Computed values

When AgSO₄ in I-4, #82 is calculated with DFT (LDA), the electronic density of states near the Fermi level (within about 0.4 eV) is 0.404 states/eV per atom.